Simulation summary

formula	symmetry	system	functional	remark	result
tetragonal Ga2Ru2LaB	P4/mmm	tin incorporated on the gallium sublattice, 1 in 8	DFT-HSE06	-	near-Fermi-level density of states (DOS, window half-width ≈ 0.4 eV) 0.237 states/eV per atom
orthorhombic TiHfSi4	Pmma	neutral silicon-on-titanium antisite, 48-atom cell	DFT-HSE06	-	near-Fermi-level density of states (DOS, window half-width ≈ 0.4 eV) 0.201 states/eV per atom
rhombohedral Al3NiPt2	R3m	gallium incorporated on the aluminum sublattice (site 2 of 3), 4.76% Ga	vdW-DF-cx	-	near-Fermi-level density of states (DOS, window half-width ≈ 0.4 eV) 0.505 states/eV per atom
rhombohedral Ti5Zr2N7	R-3m	lead incorporated on the titanium sublattice (site 3 of 3), 6.67% Pb	HISS	doubtful: the cells may differ in a second way, such as a distortion that only some of them made, so their differences needn't come from the stated change	near-Fermi-level density of states (DOS, window half-width ≈ 0.4 eV) 0.192 states/eV per atom
TiZnIn2	P4/mmm	Cu substituting for Zn, 1 in 8	DFT-PBEsol	-	near-Fermi-level density of states (DOS, window half-width ≈ 0.4 eV) 0.390 states/eV per atom
Hf3Cu2Zn3	P-62m	Ag substituting for Cu, 1 in 6	DFT-r2SCAN	-	near-Fermi-level density of states (DOS, window half-width ≈ 0.4 eV) 0.684 states/eV per atom
trigonal Cu3YP2	P-3m1	-	DFT-r2SCAN	-	near-Fermi-level density of states (DOS, window half-width ≈ 0.4 eV) 0.084 states/eV per atom
cubic OsLaRb2O6	Fm-3m	-	BEEF-vdW	-	near-Fermi-level density of states (DOS, window half-width ≈ 0.4 eV) 0.520 states/eV per atom
SrRuO3	I4/mcm	Hf substituting for Sr, 1 in 8	MS0	-	near-Fermi-level density of states (DOS, window half-width ≈ 0.4 eV) 0.344 states/eV per atom; DOS spin polarization near EF -87.73 %; total spin magnetic moment of the cell 14 μ_B; largest local spin magnetic moment μ_spin 1.263 μ_B
orthorhombic Al4HgZnPt10	Immm	-	DFT-PBEsol	-	near-Fermi-level density of states (DOS, window half-width ≈ 0.4 eV) 0.212 states/eV per atom; energy of mixing ΔE_mix (reference states: Pt5ZnAl2 and Pt5HgAl2, both in space group Cmmm) 7.405 meV/atom
MgCdRh8Zn4Ge2	I4/mmm	-	DFT-HSE06	-	near-Fermi-level density of states (DOS, window half-width ≈ 0.4 eV) 0.255 states/eV per atom; energy of mixing ΔE_mix (reference states: MgRh4Zn2Ge and CdRh4Zn2Ge, both in space group P4/mmm) 2.163 meV/atom
orthorhombic NiCo3Si2	Pmn2_1	iron incorporated on the cobalt sublattice (site 2 of 3), 1 in 12	DFT-r2SCAN	-	near-Fermi-level density of states (DOS, window half-width ≈ 0.4 eV) 0.481 states/eV per atom; DOS spin polarization near EF -23.82 %; total spin magnetic moment of the cell 11.59 μ_B; largest local spin magnetic moment μ_spin 2.428 μ_B
trigonal WZrC2	P3	-	AM05	-	near-Fermi-level density of states (DOS, window half-width ≈ 0.4 eV) 0.440 states/eV per atom
hexagonal CuBaAs	P6_3/mmc	neutral copper vacancy, 24-atom cell	DFT-r2SCAN	-	near-Fermi-level density of states (DOS, window half-width ≈ 0.4 eV) 0.209 states/eV per atom
tetragonal FeMnZrP2	I-4m2	scandium incorporated on the zirconium sublattice, 1 in 5	r2SCAN+SOC	-	near-Fermi-level density of states (DOS, window half-width ≈ 0.4 eV) 0.534 states/eV per atom
orthorhombic Sc4Sb3Se	Cmmm	neutral hydrogen in an interstitial position, 32-atom cell	r2SCAN+SOC	-	near-Fermi-level density of states (DOS, window half-width ≈ 0.4 eV) 0.296 states/eV per atom
rhombohedral AlAgMgBa	R3m	-	mBEEF	-	near-Fermi-level density of states (DOS, window half-width ≈ 0.4 eV) 0.596 states/eV per atom
cubic CoInSb	F-43m	neutral native indium interstitial, 24-atom cell	HISS	-	near-Fermi-level density of states (DOS, window half-width ≈ 0.4 eV) 0.267 states/eV per atom
MgCu3Ga2	P63/mmc	-	r2SCAN+rVV10	-	near-Fermi-level density of states (DOS, window half-width ≈ 0.4 eV) 0.274 states/eV per atom
VRh3	Pm-3m	Cu substituting for V, 1 in 8	WC	-	near-Fermi-level density of states (DOS, window half-width ≈ 0.4 eV) 0.847 states/eV per atom
orthorhombic ZnPt2Rh	Cmmm	nickel incorporated on the rhodium sublattice, 1 in 8	HSEsol	-	near-Fermi-level density of states (DOS, window half-width ≈ 0.4 eV) 0.523 states/eV per atom
full-Heusler Co2MnGe	-	ruthenium incorporated on the manganese sublattice, 1 in 8	DFT-PBEsol	-	near-Fermi-level density of states (DOS, window half-width ≈ 0.4 eV) 0.504 states/eV per atom; DOS spin polarization near EF 19.85 %; total spin magnetic moment of the cell 40.25 μ_B; largest local spin magnetic moment μ_spin 3.041 μ_B
trigonal Hf6CN	P-31c	-	DFT (LDA)	-	near-Fermi-level density of states (DOS, window half-width ≈ 0.4 eV) 0.767 states/eV per atom
trigonal MoNb6TaC4	P3m1	neutral niobium-on-molybdenum antisite, 48-atom cell	DFT-PBEsol	-	near-Fermi-level density of states (DOS, window half-width ≈ 0.4 eV) 0.469 states/eV per atom
tetragonal AlIr3V2	P4/mmm	tin incorporated on the aluminum sublattice, 1 in 4	r2SCAN+SOC	-	near-Fermi-level density of states (DOS, window half-width ≈ 0.4 eV) 0.774 states/eV per atom
Hf2Zr2MoC5	R3m	neutral Mo-on-Zr antisite (site 2 of 2), 30-atom cell	r2SCAN+D3(BJ)-ATM	-	near-Fermi-level density of states (DOS, window half-width ≈ 0.4 eV) 0.264 states/eV per atom
La8AuZn2	P-1	-	DFT-HSE06	-	near-Fermi-level density of states (DOS, window half-width ≈ 0.4 eV) 0.852 states/eV per atom
trigonal Al2GdSi2	P-3m1	-	PBEsol+U+SOC	-	near-Fermi-level density of states (DOS, window half-width ≈ 0.4 eV) 0.315 states/eV per atom; largest local spin magnetic moment μ_spin 6.888 μ_B; maximum absolute site-resolved orbital moment m_orb 0.001 μ_B
tetragonal Al4NiIr2Ru	P4mm	platinum incorporated on the iridium sublattice (14-fold site), 1 in 8	AM05	-	near-Fermi-level density of states (DOS, window half-width ≈ 0.4 eV) 0.306 states/eV per atom
tetragonal Ni2CoV	P4/mmm	-	BEEF-vdW	doubtful: the average over energy may be far from the value at the Fermi level itself, and can even change the other way	near-Fermi-level density of states (DOS, window half-width ≈ 0.4 eV) 1.097 states/eV per atom
trigonal Pt3TeS3Se2	P3m1	-	DFT (LDA)	-	near-Fermi-level density of states (DOS, window half-width ≈ 0.4 eV) 0.246 states/eV per atom
orthorhombic AlPd4La	Cmmm	hafnium incorporated on the lanthanum sublattice, 1 in 6	rev-vdW-DF2	-	near-Fermi-level density of states (DOS, window half-width ≈ 0.4 eV) 0.404 states/eV per atom